First-principles data

AlB<sub>3</sub>P<sub>2</sub>As<sub>2</sub> in Cmm2 (in the unit cell of AlB<sub>3</sub>P<sub>2</sub>Sb<sub>2</sub>) was studied in PBEsol, where its computed smallest direct gap equals 0.504 eV.